DFT results

transition-state theory on rev-vdW-DF2//r2SCAN+rVV10 gives the reaction GeH4(g) → GeH3* + H* (dissociative adsorption) at the two atoms of one dimer (bare Ge and bare Ge) on otherwise H-covered Si(001)-2×1 (2.36 nm² cell) (remark: r2SCAN+rVV10 missed its lab check on barriers) a log10 of the rate of crossing the barrier in s⁻¹ (from the gas at 1 Torr, per free site, 400 °C) of 0.4, a log10 of the rate of crossing the barrier in s⁻¹ (from the gas at 1 Torr, per free site, 600 °C) of 1.1, a log10 of the rate of crossing the barrier in s⁻¹ (from the gas at 1 Torr, per free site, 800 °C) of 1.6, a log10 of the rate of crossing the barrier in s⁻¹ (from the gas at 1 Torr, per free site, 1000 °C) of 1.9, a log10 of the rate constant of crossing the barrier in s⁻¹ (from the adsorbed state, 400 °C) of 7.8 and a log10 of the rate constant of crossing the barrier in s⁻¹ (from the adsorbed state, 600 °C) of 8.8. transition-state theory on HSE06-D3(BJ)//r2SCAN+rVV10 with a ωB97M-V cluster correction predicts that the etch step (*O)3Si(OH) + H2O(g) → (*O)2Si(OH)2 + *OH (H2O breaking the Si-O back bond, with a neighbouring group of the surface as the proton's relay) on amorphous SiO2 with 1.4 free OH per nm² (at the Si that starts bonded to O at 1.62, O at 1.64, O at 1.64 and O at 1.66 Å, whose 1.64 Å bond breaks, 1.45 nm² cell) (remark: r2SCAN+rVV10 missed its lab check on barriers; a higher saddle may lie on the way; one patch of a glass that a learned potential made; one site of one small amorphous model; other bonds change too; the surface is metastable, as it has a lower form) has a log10 of the rate of crossing the barrier in s⁻¹ (from the gas at 1 Torr, per free site, 250 °C) of -10.8, a log10 of the rate of crossing the barrier in s⁻¹ (from the gas at 1 Torr, per free site, 600 °C) of -6.1, a log10 of the rate constant of crossing the barrier in s⁻¹ (from the adsorbed state, 25 °C) of -24.6, a log10 of the rate constant of crossing the barrier in s⁻¹ (from the adsorbed state, 250 °C) of -8.9 and a log10 of the rate constant of crossing the barrier in s⁻¹ (from the adsorbed state, 600 °C) of -0.7. transition-state theory on rev-vdW-DF2//r2SCAN+rVV10 gives the reaction SiH3CH3(g) → SiH2CH3* + H* (dissociative adsorption) at two neighbouring atoms of a step's edge (bare Si and bare Si) on H-covered Si(001)-(2×1) with unrebonded SB step edges, apart from the reacting sites (slab model with a 4.73 nm² lateral cell) (remark: r2SCAN+rVV10 missed its lab check on barriers; a spin crossing wasn't calculated) a log10 of the rate of crossing the barrier in s⁻¹ (from the gas at 1 Torr, per free site, 400 °C) of 3.7, a log10 of the rate of crossing the barrier in s⁻¹ (from the gas at 1 Torr, per free site, 600 °C) of 3.3, a log10 of the rate of crossing the barrier in s⁻¹ (from the gas at 1 Torr, per free site, 800 °C) of 3.1, a log10 of the rate of crossing the barrier in s⁻¹ (from the gas at 1 Torr, per free site, 1000 °C) of 3.0, a log10 of the rate constant of crossing the barrier in s⁻¹ (from the adsorbed state, 400 °C) of 11.3 and a log10 of the rate constant of crossing the barrier in s⁻¹ (from the adsorbed state, 600 °C) of 11.5. transition-state theory on RPBE//r2SCAN+rVV10 predicts that the reaction SiH3Cl(g) → SiH3* + Cl* (dissociative adsorption) at two bonded surface atoms (bare Ge and bare Ge) on otherwise H-passivated Ge(110) surface (slab model with a 1.36 nm² lateral cell) (remark: r2SCAN+rVV10 missed its lab check on barriers) has a log10 of the rate of crossing the barrier in s⁻¹ (from the gas at 1 Torr, per free site, 300 °C) of -6.1, a log10 of the rate of crossing the barrier in s⁻¹ (from the gas at 1 Torr, per free site, 400 °C) of -4.9 and a log10 of the rate of crossing the barrier in s⁻¹ (from the gas at 1 Torr, per free site, 500 °C) of -4.0.